First-principles data

Task: estimate the r²SCAN result for the (121) surface of Na2BaSi4 (space group Ima2).
Answer: surface energy γ 0.4 J m⁻²

Q: What does HSE give for a neutral S vacancy (V$_{\mathrm{S}}$) in CuPt$_{2}$S$_{4}$ (space group P2/m)?
A: The change in net spin moment caused by a single vacancy is 0.00 μB.

Q: What does r²SCAN give for SrB2 (space group P6/mmm)?
A: The density is 4.32 g cm⁻³, the cohesive energy (E$_{coh}$) is 4.61 eV per atom and the density of states at the Fermi level is 0.477 per eV per atom.

Q: What does r²SCAN give for Th$_{4}$Pd$_{15}$Tl (space group P4/m)?
A: The cell volume per atom is 18 Å³/atom.

Q: What does HSE give for HfZrO4 (space group P21/c)?
A: The calculated direct band gap is 5.39 eV and the calculated band gap with SOC is 5.38 eV.

Q: What does r²SCAN give for Na$_{3}$BiNi$_{2}$O$_{6}$ (space group C2/m)?
A: The calculated direct band gap is 1.28 eV.

Q: What does r2SCAN+rVV10 give for the (010) surface of ordered Sn$_{0.5}$Ge$_{0.5}$Te (space group Pm)?
A: The electron affinity (semilocal DFT) is 4.19 eV and the ionization potential (semilocal DFT) is 4.33 eV.

Task: estimate the HSE result for Si$_{3}$TeS$_{2}$ (space group P3m1).
Answer: calculated direct band gap 0.19 eV

Q: What does r2SCAN+rVV10 give for SrZnSe$_{2}$ (space group P$\bar{4}$m2)?
A: The density is 4.22 g cm⁻³, the formation energy ΔE$_{cp}$ relative to the most competing phases is 327 meV/atom and the cohesive energy (E$_{coh}$) is 3.54 eV per atom.

Task: estimate the r2SCAN+rVV10 result for Ga$_{3}$GeAs$_{4}$ (space group I$\bar{4}$2m).
Answer: net magnetic moment μ 0.0 μ_B/atom

Q: What does r2SCAN+rVV10 give for LaSiTe3 (space group R-3)?
A: The ΔH$_{f}$ is -0.9 eV per atom.

Task: estimate the r2SCAN with the RPA's correction result for a neutral N vacancy (V$_{\mathrm{N}}$) in Zr$_{6}$N$_{5}$ (space group C2/m).
Answer: formation energy of a neutral vacancy of the highest-electronegativity element, including the random phase approximation correction 3.49 eV

Q: What does r2SCAN+rVV10 give for RbLaCdS$_{3}$ (space group Cmcm)?
A: The density is 4.15 g cm⁻³, the formation energy ΔE$_{cp}$ relative to the most competing phases is 32 meV/atom and the cohesive energy (E$_{coh}$) is 4.29 eV per atom.

Task: estimate the r²SCAN result for Cu$_{2}$CdSiSeS$_{3}$ (space group Pmn2$_{1}$).
Answer: net magnetic moment μ 0.0 μ_B/atom

Task: estimate the r²SCAN result for Eu$_{2}$AuPb (space group P4/mmm).
Answer: net magnetic moment μ 0.0 μ_B/atom

Task: estimate the the study of doping limits (r2SCAN, against HSE06's band edges) result for AgInSiS$_{4}$ (space group I$\bar{4}$).
Answer: E$_{C}$ − E$_{F}$ at the n-type doping limit 0.897 eV

Task: estimate the r²SCAN result for Sc$_{3}$GeN (space group P4/mbm).
Answer: net magnetic moment μ 0.2 μ_B/atom

Task: estimate the a search for hops corrected in HSE06 (with a learned potential, which alone relaxed some or all structures) result for Na$_{2}$PbI$_{4}$ (space group Cmmm) (ion: I, by: vacancy, directions: 1) (remark: here with no correction for the supercell's size).
Answer: I vacancy migration barrier along the lowest-energy path (HSE06) 0.69 eV

Q: What does r²SCAN give for the (10$\bar{1}$1) surface of Nb$_{8}$Rh (space group R$\bar{3}$)?
A: The surface energy γ is 2.5 J m⁻².

Q: What does HSE give for Li$_{3}$Bi$_{5}$(PO$_{4}$)$_{6}$ (space group R3)?
A: The calculated VBM–CBM gap is 5.2 eV.

Task: estimate the r2SCAN+U result for Mg$_{14}$ZnFeSi$_{8}$O$_{32}$ (space group P$\bar{1}$).
Answer: cell volume per atom 10 Å³/atom

Q: What does DD-r2SCANH give for monazite-type CaSO4 (space group P21/c)?
A: The calculated VBM–CBM gap is 10.5 eV.

Q: What does optB86b-vdW give for ScAl16Sb15O48 (space group R3)?
A: The density is 4.57 g cm⁻³ and the formation energy ΔE$_{cp}$ relative to the most competing phases is 42 meV/atom.

Task: estimate the r2SCAN+rVV10 result for Y$_{3}$H$_{2}$ (space group P$\bar{3}$m1).
Answer: density 4.27 g cm⁻³, formation energy ΔE$_{cp}$ relative to the most competing phases 80 meV/atom, cohesive energy (E$_{coh}$) 3.95 eV per atom and density of states at the Fermi level 0.47 per eV per atom